galena (PbS) (space group Fm-3m) by BLYP → calculated direct band gap 0.78 eV [experiment: smallest direct gap 0.41 eV (rocksalt, 300 K, direct)]